Crystal & Symmetry & Case & Theory & Remark & Result \\
\hline
clean Si-Co-Si trilayer-terminated CoSi$_{2}$(111) & - & N atom (bonded to N and C, and to Si of the surface) of intact adsorbed benzotriazole, adsorbate coverage of 0.91 per nm² & PBEsol ΔSCF on r2SCAN+rVV10 geometries & not checked against measurements & core-level N 1s binding-energy shift (relative to N bonded to N and C in gaseous benzotriazole, after adding the adsorbate-free surface's work function) 0.07 eV \\
a-InGaZnO (In:Ga:Zn = 4:1:1) & - & In atom (with a share of the trapped electrons; neighbours O at 2.18, 2.19, 2.23 and 2.56 Å; nearest metal In at 2.95 Å; 1.73 Å from the defect) at an O vacancy with one H 3.5 Å away (charge -1; as H on metal; the missing O was bonded to 2 In and 1 Ga; the metals nearest to the vacant site are In at 1.7 Å, In at 1.8 Å, In at 2.1 Å, In at 3.0 Å and In at 3.6 Å) & r2SCAN meta-GGA & such values missed their lab check, which had only other elements; a learned potential made the glass; it may ionize in a larger cell; metals trap two of the electrons, and in HSE06 such forms are almost never as stable as charge +1 & ¹¹⁵In C_Q 186 MHz; asymmetry parameter η of the electric field gradient tensor 0.60 \\
bond scission of adsorbed CH$_{3}$CNCH(CH$_{2}$)CH$_{2}$ that gives CH$_{2}$CH(CH$_{2}$)N* and CH$_{3}$C* on the Al-terminated (100) surface of NiAl & - & - & harmonic transition-state theory on rev-vdW-DF2 & this method missed its lab check on barriers & decadic logarithm of the forward rate coefficient in s⁻¹ at 200 °C 6.8; decadic logarithm of the forward rate coefficient in s⁻¹ at 300 °C 7.8; decadic logarithm of the forward rate coefficient in s⁻¹ at 400 °C 8.5; log10 of the reverse rate constant in s⁻¹ at 300 °C, per site at unit coverages 0.7 \\
a-In-Ga-O (cation ratio In:Ga = 1:1) & - & H atom (neighbours Ga at 1.69 Å (which has 4 O), In at 2.03 Å (4 O); nearest O at 2.53 and 2.54 Å) at an O vacancy with one H 4.3 Å away (charge -1; as H on metal; the missing O was bonded to 1 In and 2 Ga; the metals nearest to the vacant site are Ga at 1.6 Å, Ga at 1.7 Å, In at 1.8 Å, Ga at 2.7 Å and Ga at 4.2 Å) & LAK on r2SCAN geometries & such values missed their lab check, which had only other elements; a learned potential made the glass; metals trap two of the electrons, and in HSE06 such forms are almost never as stable as charge +1 & NQCC C_Q for ²H 0.076 MHz; asymmetry parameter η of the electric field gradient tensor 0.07 \\
MgCl$_{2}$(10-14) & - & ligand transfer Cl* + Si(CH3)3(NMe2) → NMe2* + SiCl(CH3)3, which hands NMe2 to a top Mg atom (originally bonded to 5 Cl), periodic surface cell, 1.56 nm² in area & rev-vdW-DF2//r2SCAN+rVV10 & not checked against measurements; includes a rearrangement after desorption & desorption energy (E$_{des}$) of the gas-phase product -0.69 eV \\
a-InGaZnO (In:Ga:Zn = 1:1:2) & - & O atom (bonded to 2 In and 2 Zn; 3.63 Å from the defect) at an O vacancy holding one H (charge +1; as H on metal; the missing O was bonded to 1 Ga and 2 Zn; nearest metals Ga at 1.9 Å, Zn at 1.9 Å, Zn at 2.5 Å, Ga at 3.3 Å and Zn at 3.4 Å) & LAK on r2SCAN geometries & such values missed their lab check; a learned potential made the glass & ¹⁷O quadrupolar coupling constant C_Q 3.16 MHz \\
wurtzite aluminium nitride & - & complex of a Ca-for-Al substitution and a Hf-for-Al substitution (Ca$_{Al}$–Hf$_{Al}$), minimum-energy configuration at every charge state & HSE06 hybrid DFT & not checked against measurements & lowest principal value of the force dipole tensor at defect charge q = +1, Fermi level at the top of the valence band (positive when it dilates the crystal) 24.2 eV; middle eigenvalue of the elastic dipole tensor, charge state +1, E$_{F}$ at the valence band maximum (positive for lattice expansion) 25.5 eV; largest principal elastic dipole component, q = +1, Fermi level referenced to and set at the VBM (positive sign for lattice dilation) 28.3 eV \\
As on Se's site in free-standing monolayer GaSe & - & - & r2SCAN+rVV10 & - & charge state with the lowest formation energy at midgap E$_{F}$ -1 e \\
amorphous form of InGaZnO$_{4}$ & - & metal with a share of the trapped electrons at an O vacancy holding one H (charge -1; with two electrons trapped on metals) & r2SCAN ΔSCF & not checked against measurements; a learned potential made the glass; most sites may ionize in a larger cell; some sites aren't minima in HSE06; some sites include a lasting rearrangement of the glass; most sites are probably less stable than at charge +1 & 1σ width of the In 3d core-level shift (CLS) distribution for the 50 sites where that species is In 0.32 eV \\
the reaction AlCpCl2* → AlCl2* + (Cp)* on Al/Cu-terminated η2-CuAl(001) (axes b < c < a) & - & - & harmonic transition-state theory on r2SCAN+rVV10//rev-vdW-DF2 & the same calculation in rev-vdW-DF2 missed its lab check on barriers & decadic logarithm of the forward rate coefficient in s⁻¹ at 200 °C 4.2; decadic logarithm of the forward rate coefficient in s⁻¹ at 300 °C 5.7; decadic logarithm of the forward rate coefficient in s⁻¹ at 400 °C 6.8; log10 of the reverse rate constant in s⁻¹ at 300 °C, per site at unit coverages 7.0; log10 of the reaction probability per gas-surface collision at 300 °C 0.0 \\
h-BN & P63/mmc & B on N's site, at the measured lattice, charge +1, spin 1/2, about C1 symmetry, nucleus: B with 3 N at 1.44 to 1.46 Å, 3.83 Å from the atom with the most spin & HSE06 hybrid DFT & the state is in doubt; in a test radical the isotropic part was over 25% off the all-electron value & principal ¹¹B hyperfine coupling constant of smallest magnitude 9.12 MHz; boron-11 HFC principal value (second largest in magnitude) 9.40 MHz; largest-magnitude principal value of A(¹¹B) 14.9 MHz; core spin-polarisation contribution to the ¹¹B Fermi contact term -1.27 MHz \\
clean (10-10) surface of wurtzite ZnO & - & surface Zn atom (bonded to H and 3 O; 0.3 Å above the adsorbate-free surface's top heavy atom) beside reacted GeH4 (split into GeH3 (on O) and H (on Zn)), adsorbate coverage of 0.75 per nm² & r2SCAN on r2SCAN+rVV10 geometries & other products may be lower & Zn Bader charge (ground state) 1.03 e; Bader charge of Zn with the core hole (hole charge included) 1.63 e \\